Simulation summary

According to GGA-PBEsol, rhombohedral La$_{4}$Zn$_{3}$Ga intermetallic in R-3m, #166 has a lowest optical phonon frequency at Γ (imaginary shown as negative) of 61.82 cm-1.
According to SevenNet-0 (machine-learned potential), Ta11Ru in Immm has a lowest optical phonon frequency at Γ (imaginary shown as negative) of 47.96 cm-1.
According to PET-OMat-S (machine-learned potential), cubic MgGa$_{12}$ intermetallic in Im-3, #204 has a lowest optical phonon frequency at Γ (imaginary shown as negative) of -37.75 cm-1.
According to MACE-MPA-0 (machine-learned potential), hexagonal calcium zinc aluminum germanide Ca$_{3}$ZnAl$_{3}$Ge$_{2}$ in P-62m, #189 has a lowest optical phonon frequency at Γ (imaginary shown as negative) of 93.20 cm-1.
At the MACE-MPA-0 (machine-learned potential) level, K3CrH6 in Fm-3m shows a lowest optical phonon frequency at Γ (imaginary shown as negative) of -126.9 cm-1.
According to PET-OMAD-S (machine-learned potential), tetragonal ordered ZrIn$_{0.5}$Al$_{0.5}$ in P4/mmm, #123 has a lowest optical phonon frequency at Γ (imaginary shown as negative) of 101.4 cm-1.
According to GGA-PBEsol, monoclinic lanthanum copper fluoride LaCu$_{2}$F$_{6}$ in C2/m, #12 has a lowest optical phonon frequency at Γ (imaginary shown as negative) of 51.76 cm-1.
At the EAM (force field) level, monoclinic Pd$_{4}$Au$_{2}$Cu$_{5}$ intermetallic in C2/m, #12 shows a lowest optical phonon frequency at Γ (imaginary shown as negative) of 72.63 cm-1.
According to SevenNet-0 (machine-learned potential), trigonal SrNiTeO$_{6}$ in P312, #149 has a lowest optical phonon frequency at Γ (imaginary shown as negative) of 99.58 cm-1.
At the PET-OMAD-S (machine-learned potential) level, monoclinic scandium molybdenum nitride Sc$_{3}$MoN$_{4}$ in P2/c, #13 shows a lowest optical phonon frequency at Γ (imaginary shown as negative) of 140.2 cm-1.
At the SevenNet-l3i5 (machine-learned potential) level, monoclinic Ag$_{3}$Sn$_{4}$ intermetallic in C2/m, #12 shows a lowest optical phonon frequency at Γ (imaginary shown as negative) of 34.65 cm-1.
At the MACE-MPA-0 (machine-learned potential) level, tetragonal IrCo$_{4}$Al$_{5}$ intermetallic in P4/mmm, #123 shows a lowest optical phonon frequency at Γ (imaginary shown as negative) of 80.31 cm-1.
According to GGA-PBEsol, tetragonal Au$_{4}$Ag$_{5}$ intermetallic in I4/mmm, #139 has a lowest optical phonon frequency at Γ (imaginary shown as negative) of 76.15 cm-1.
According to SevenNet-0 (machine-learned potential), PdAu4Al in Amm2 (remark: doubtful: it relaxed to a cell whose proportions differ from the given one's by over 8%) has a lowest optical phonon frequency at Γ (imaginary shown as negative) of 43.91 cm-1.
At the PET-OMat-S+D3(BJ) (machine-learned potential) level, monoclinic ordered ZrS$_{1.75}$Se$_{0.25}$ in Cm, #8 shows a lowest optical phonon frequency at Γ (imaginary shown as negative) of 67.04 cm-1.
At the PET-OMAD-S (machine-learned potential) level, rhombohedral BaRhCu$_{2}$ intermetallic in R-3m, #166 shows a lowest optical phonon frequency at Γ (imaginary shown as negative) of 51.41 cm-1.
At the MACE-MPA-0 (machine-learned potential) level, La2AgCu in Pmc21 shows a lowest optical phonon frequency at Γ (imaginary shown as negative) of 41.36 cm-1.
At the rVV10 level, monoclinic ordered WSe$_{0.5}$Te$_{1.5}$ in Pm, #6 shows a lowest optical phonon frequency at Γ (imaginary shown as negative) of 91.28 cm-1.
At the rVV10 level, monoclinic ordered In$_{0.25}$Ga$_{0.75}$Se in P2/m, #10 shows a lowest optical phonon frequency at Γ (imaginary shown as negative) of 16.41 cm-1.
At the PET-OMAD-S (machine-learned potential) level, monoclinic In$_{2}$AlAs$_{2}$Sb in Cm, #8 shows a lowest optical phonon frequency at Γ (imaginary shown as negative) of 46.85 cm-1.
At the PET-OMat-S (machine-learned potential) level, orthorhombic barium vanadium nitride BaVN$_{3}$ in Cmcm, #63 shows a lowest optical phonon frequency at Γ (imaginary shown as negative) of -31.23 cm-1.
At the GGA-PBEsol level, trigonal MgZn$_{5}$Se$_{4}$Te$_{2}$ in P31m, #157 shows a lowest optical phonon frequency at Γ (imaginary shown as negative) of 46.78 cm-1.
At the EAM (force field) level, tetragonal TaAu$_{2}$Cu intermetallic in P4mm, #99 shows a lowest optical phonon frequency at Γ (imaginary shown as negative) of 58.28 cm-1.
According to PET-OMat-S (machine-learned potential), Hf2CuIn in I4/mmm has a lowest optical phonon frequency at Γ (imaginary shown as negative) of 91.94 cm-1.
According to GGA-PBEsol, rhombohedral Sc$_{4}$Au$_{3}$Sn intermetallic in R-3m, #166 has a lowest optical phonon frequency at Γ (imaginary shown as negative) of 22.66 cm-1.
According to GGA-PBEsol, FeCo6Ni2 in Immm has a lowest optical phonon frequency at Γ (imaginary shown as negative) of 113.7 cm-1.
At the GGA-PBEsol level, Ti3Nb2Ru5 in P4/mmm shows a lowest optical phonon frequency at Γ (imaginary shown as negative) of 62.56 cm-1.
At the PET-MAD-S 1.6+D3(BJ) (machine-learned potential) level, rhombohedral ZnInAsSe in R3m, #160 shows a lowest optical phonon frequency at Γ (imaginary shown as negative) of 48.94 cm-1.
At the GGA-PBEsol level, tetragonal Zr$_{4}$IrPt intermetallic in P4/mcc, #124 shows a lowest optical phonon frequency at Γ (imaginary shown as negative) of 61.03 cm-1.
According to EAM (force field), monoclinic W$_{6}$Ag intermetallic in C2/m, #12 has a lowest optical phonon frequency at Γ (imaginary shown as negative) of 121.9 cm-1.
According to GGA-PBEsol, Ti3W2Zn in P4/mmm has a lowest optical phonon frequency at Γ (imaginary shown as negative) of 86.88 cm-1.
According to GGA-PBEsol, monoclinic calcium yttrium zirconium nitride Ca$_{3}$YZr$_{2}$N$_{6}$ in C2/m, #12 has a lowest optical phonon frequency at Γ (imaginary shown as negative) of 156.7 cm-1.